Simulation summary

HSE06+BSE run on ordered In0.5Ga0.5S [Pmn21, #31], [010] axis strained uniaxially by -2.4% finished: refractive index at 589 nm including excitonic effects = 3.173
r²SCAN+SOC run on ordered In0.4Ga0.6As0.8Sb0.2 [R3m, #160], keeping the In2Ga3P4Sb lattice finished: computed energy band gap = 0.00 eV